At the hybrid DFT (HSE06) level, Zn₄Au₅Ge (No. 123) (remark: doubtful: it includes the strain energy of another functional's geometry) shows an enthalpy of formation of -0.14 eV/atom.
At the DFT (PBEsol) level, Sn2SiGe4C (Pm) shows an enthalpy of formation of 0.32 eV/atom.
According to hybrid DFT (HSE06), Rh₄CrTi₅ (No. 123) (remark: doubtful: it includes the strain energy of another functional's geometry) has an enthalpy of formation of -0.69 eV/atom.
At the DFT (PBEsol) level, TiTbSi (No. 129) shows an enthalpy of formation of -0.67 eV/atom.
According to DFT-LDA, Sn₂ZrSSe₅ (No. 8) (remark: doubtful: it includes the strain energy of another functional's geometry) has an enthalpy of formation of -0.65 eV/atom.
At the rVV10 level, a freestanding sheet of UNI (No. 129) (1 layer) shows an enthalpy of formation of -1.55 eV/atom.
At the DFT-LDA level, CuPtFe (No. 44) (remark: doubtful: it includes the strain energy of another functional's geometry) shows an enthalpy of formation of -0.06 eV/atom.
According to BEEF-vdW, Ni₁₂Co₂TiZr (No. 139) (remark: doubtful: it includes the strain energy of another functional's geometry) has an enthalpy of formation of -0.15 eV/atom.
At the DFT (r2SCAN) level, V₄Hg₃ZnO₁₄ (No. 5) shows an enthalpy of formation of -1.89 eV/atom.
At the DFT (r2SCAN) level, Mo₃NbTi₂ (No. 38) shows an enthalpy of formation of -0.12 eV/atom.
At the hybrid DFT (HSE06) level, Ga₃InPAs₃ (No. 1) shows an enthalpy of formation of -0.42 eV/atom.
According to hybrid DFT (HSE06), La6InGe2 (P-62m) has an enthalpy of formation of -0.63 eV/atom.
According to PET-MAD-S 1.6 (machine-learned potential), GaTa₄B (No. 124) has an enthalpy of formation of -0.47 eV/atom.
At the DFT (r2SCAN) level, GaTi₃N (No. 127) shows an enthalpy of formation of -1.11 eV/atom.
At the DFT (PBEsol) level, Zn₅AuPdMg (No. 12) shows an enthalpy of formation of -0.26 eV/atom.
According to DFT-LDA, Bi₂CuTi₄ (No. 140) (remark: doubtful: it includes the strain energy of another functional's geometry) has an enthalpy of formation of -0.20 eV/atom.